Simulation summary

* theta-aluminum(III) oxide, pair made of fluorine on the oxygen site and nitrogen on the oxygen site, charge -1, spin 1/2, on the O site with 3 Al at a mean 1.83 Å and the O site with 4 Al at a mean 1.93 Å, about C1 symmetry, nucleus: O with 3 Al at 1.77 to 1.79 Å, 1.77 Å from the atom with the most spin: DFT-HSE06 (remark: this charge is never the stable one) net p spin on the atom (in its PAW sphere) 0.049 electrons
* wurtzite AlN (P63mc), Ga on Al's site next to Ge on Al's site, charge 0, spin 1/2, about Cs symmetry, nucleus: N with 3 Al at 1.86 to 1.90 Å and 1 Ge at 1.97 Å, 1.97 Å from the atom with the most spin, mean of 2 alike: DFT-HSE06 (remark: this charge is never the stable one) net p spin on the atom (in its PAW sphere) 0.083 electrons
* baddeleyite-type hafnium(IV) oxide, pair made of barium on the hafnium site and interstitial fluorine, charge 0, spin 1/2, about C1 symmetry, nucleus: O with 3 Hf at 2.06 to 2.18 Å and 1 Ba at 2.52 Å, 4.79 Å from the atom with the most spin: DFT-HSE06 (remark: a lower, rearranged state exists) net p spin on the atom (in its PAW sphere) 0.012 electrons
* beta-Ga2O3 (C2/m), Fe on Ga's site next to Zr on Ga's site, charge +1, spin 5/2, on the Ga site with 6 O at a mean 2.00 Å and the Ga site with 6 O at a mean 2.00 Å, about C1 symmetry, nucleus: O with 2 Ga at 1.84 to 1.95 Å and 1 Fe at 1.92 Å, 1.92 Å from the atom with the most spin: DFT-HSE06 net p spin on the atom (in its PAW sphere) 0.125 electrons
* α-quartz GeO2 (P3121), S on O's site, charge +1, spin 1/2, about C1 symmetry, nucleus: O with 2 Ge at 1.75 to 1.76 Å, 2.94 Å from the atom with the most spin: DFT-HSE06 (remark: a lower, rearranged state exists) net p spin on the atom (in its PAW sphere) 0.030 electrons
* monoclinic ZrO2 (P21/c), C on O's site next to Ge on Zr's site, charge -1, spin 1/2, on the O site with 4 Zr at a mean 2.21 Å, about C1 symmetry, nucleus: O with 3 Zr at 2.04 to 2.15 Å, 2.71 Å from the atom with the most spin: DFT-HSE06 (remark: this charge is never the stable one) net p spin on the atom (in its PAW sphere) 0.011 electrons
* ordered Hf$_{0.5}$Zr$_{0.5}$O$_2$ (Pc), pair made of magnesium on the hafnium site and tungsten on the hafnium site, polar orthorhombic phase, Hf and Zr in alternate (001) planes, charge +1, spin 1/2, about C1 symmetry, nucleus: O with 2 Zr at 2.04 to 2.12 Å and 1 Hf at 2.16 Å, 2.8 Å from the atom with the most spin: DFT-HSE06 net p spin on the atom (in its PAW sphere) 0.021 electrons
* zircon-type hafnium(IV) silicate, pair made of silicon on the hafnium site and an oxygen monovacancy, charge -1, spin 1/2, about C1 symmetry, nucleus: O with 2 Si at 1.67 to 1.76 Å and 1 Hf at 2.23 Å, 1.76 Å from the atom with the most spin: DFT-HSE06 net p spin on the atom (in its PAW sphere) 0.020 electrons